Calculations on Mg2Hg4Se5S in Cm (-0.75% biaxial strain in the (100) plane) with SevenNet-l3i5 (machine-learned potential) (remark: without LO-TO splitting) yield a top optical phonon of 316 cm-1.
Calculations on BaCaSe2 in P63/mmc with r²SCAN (remark: without LO-TO splitting) yield a top optical phonon of 244 cm-1.
With GGA-PBEsol, we obtain for tetragonal Ga₂S₂Te in I4₁md (+3% strain applied along the [100] axis) (remark: without LO-TO splitting) a top optical phonon of 373 cm-1.
Calculations on cassiterite (SnO₂) (+1.5% biaxial (100) strain at constant perpendicular cell length) with rigid-ion Morse (force field) (remark: without LO-TO splitting) yield a top optical phonon of 821 cm-1. Experimentally, unstrained SnO2 (rutile, P42/mnm) has a highest zone-centre phonon of 782 cm⁻¹ (single crystal, B2g, Raman active).
With GGA-PBEsol, we obtain for TiCo7 in Fm-3m (remark: without LO-TO splitting) a top optical phonon of 296 cm-1.
With r²SCAN, we obtain for orthorhombic NiAu₅ intermetallic in Cmmm (remark: without LO-TO splitting) a top optical phonon of 158 cm-1.
Calculations on tetragonal Sc₄IrPd₃ intermetallic in P4/mmm with MACE-MPA-0 (machine-learned potential) (remark: without LO-TO splitting) yield a top optical phonon of 246 cm-1.
With r²SCAN+D4, we obtain for rhombohedral magnesium indium gallium oxide Mg₂In₃GaO₈ in R3̄m ((112̄0) in-plane biaxial strain of -3.6%) (remark: without LO-TO splitting) a top optical phonon of 675 cm-1.